DFT results

Task: estimate the r2SCAN+SOC result for Y<sub>3</sub>SnN in Pm-3m, No. 221 (remark: doubtful).
Answer: density of states N(E) averaged over approximately E<sub>F</sub> ± 0.2 eV 0.547 states/eV per atom

Task: estimate the r²SCAN result for RhPd<sub>8</sub> in I4/mmm, No. 139 (biaxially strained by +1.5% in the (001) plane).
Answer: lattice strain Δd/d<sub>0</sub> of the (001) planes -2.215 %